Calculated properties

At the r²SCAN level, ZrTi2PtO (#140) shows a phonon-induced electrical resistivity parallel to the basal plane at 300 K of 57.33 μΩ·cm, a c-axis ρ_e-ph at 300 K of 54.29 μΩ·cm, an electron-phonon mass enhancement parameter λ of 0.543 and an average distance an electron travels between collisions at 300 K of 2.810 nm.
According to PET-OMat-S+D3(BJ) (machine-learned potential), MgZn2Cl6 (C2/m) (on the lattice of MgCd2Cl6) (remark: without LO-TO splitting) has an ω_max(Γ) of 293 cm-1.
According to GGA-PBEsol, Ta3ZrVN5 (P3m1) has an incompressibility of 325 GPa.
According to GGA-PBEsol, NaAgIn2Se3Te (#1) has an electron band mass of 0.09 m0.
At the r²SCAN level, RbLiTe (#129) shows a formation enthalpy of -1.27 eV per atom.
According to HSE, Ta2WZrC4 (#65) (remark: doubtful: it includes the strain energy of another functional's geometry) has a formation enthalpy of -0.62 eV per atom.
At the r²SCAN level, GaAl3P3Sb (#38) (remark: without LO-TO splitting) shows an ω_max(Γ) of 415 cm-1.
At the r²SCAN+D4 level, Ba2H3Br (P-3m1) (+4.5% shear strain between [11-20] and [1-100]) shows an ε_s of 10.3.
At the r²SCAN+SOC level, CaMg2Ga4 (#139) shows a V/N of 20.0 Å3/atom.
According to r²SCAN, Ga2AlBP4 (#160) (-2.25% biaxial strain parallel to (11-20)) (remark: doubtful) has a ⟨ε_∞⟩ of 9.068 and a n_avg (long-wavelength limit, mean over directions) of 3.011.
At the LDA (VWN) level, Sc2C (#186) shows a calculated VBM–CBM gap of 0.00 eV.
At the GGA-PBEsol level, Rb2Na3LiH6 (#5) shows a formation enthalpy of -0.22 eV per atom.
At the revTPSS level, Ga4PNSb2 (#25) (remark: doubtful: it includes the strain energy of another functional's geometry) shows a formation enthalpy of 0.01 eV per atom.
According to mBEEF, Co4CuAgAl2 (#65) (+1.5% biaxial strain parallel to (001)) has a near-Fermi-level density of states (DOS, window half-width ≈ 0.2 eV) of 0.367 states/eV per atom, a spin polarisation near the Fermi level of -2.19 % and a largest local magnetic moment (spin contribution) of 1.576 Bohr magnetons.
At the GGA-PBEsol level, La2Pt4ZnAg3 (#21) (+1% biaxial strain parallel to (100)) shows a V/N of 20.0 Å3/atom.
At the SG4 level, CdHg4Se3Te2 (Cm) shows a V/N of 31.0 Å3/atom.
At the HSEsol level, HfTa2C2 (#71) shows a lowest zone-centre optic mode frequency (negative when imaginary) of 125.3 cm-1.
According to GGA-PBEsol, InGaAl2P4 (#8) (-4.5% biaxial strain parallel to (001)) has a strain energy E_s of 40.53 meV per atom and a mean in-plane normal stress in the tension-positive convention of -6.920 GPa.
According to GGA-PBEsol, TiRh4Al3 (#123) has an incompressibility of 213 GPa.
According to BEEF-vdW, TlAlF4 (#123) has a calculated VBM–CBM gap of 4.51 eV.
At the r²SCAN level, Ba3Au2Zn2As4 (#164) shows a formation enthalpy of -0.94 eV per atom.
According to HSE12s, TaNbSi2C4 (#156) (-4.5% (10-10) biaxial strain, out-of-plane dimension fixed) has a strain energy E_s of 89.89 meV per atom and a mean in-plane normal stress in the tension-positive convention of -29.05 GPa.
At the PET-OMat-S (machine-learned potential) level, rock-salt HfC (#225) (uniaxially strained by +1.5% along [110], zero transverse strain) shows a lowest zone-centre optic mode frequency (negative when imaginary) of 339.7 cm-1.
According to HSE, MgNi2Al (#123) (remark: without LO-TO splitting) has an ω_max(Γ) of 321 cm-1.
At the HSE level, CsRbAu2H6 (#119) (remark: doubtful: it includes the strain energy of another functional's geometry) shows an energy of mixing ΔE_mix (reference states: CsAuH3 and RbAuH3, both in space group I4/mmm) of 3.649 meV per atom.
At the HSE level, Ca8SnGeP2 (#139) (under 3 GPa pressure) (remark: without LO-TO splitting) shows an ω_max(Γ) of 243 cm-1.
According to rVV10, VInSbF6 (#143) (+2% biaxial strain parallel to (0001)) (remark: without LO-TO splitting) has an ω_max(Γ) of 391 cm-1.
At the B3PW91 level, Cu2MgGeSe4 (#121) shows a calculated lowest direct bandgap of 1.514 eV.
According to N12, In3Ga2B2P7 (R3m) (remark: doubtful: the gap is so narrow that the bands may be crossed or inverted) has a calculated VBM–CBM gap of 0.07 eV.
According to r²SCAN, MgAgCuIn (#216) has a formation enthalpy of -0.09 eV per atom.
According to GGA-PBEsol, Hf3VSi4 (Pmmm) (on the lattice of Ti3VSi4) has a near-Fermi-level density of states (DOS, window half-width ≈ 0.2 eV) of 0.494 states/eV per atom.
According to HSE, MgCd4Se5 (#160) has a lattice parameter a of 4.320 Å, a c of 52.84 Å, a density of 5.069 g/cm³, a mean nearest-neighbour distance of 2.634 Å, a shortest Se–X distance (X in the first shell) of 2.578 Å and a longest Se–neighbour distance in the first coordination sphere of 2.662 Å.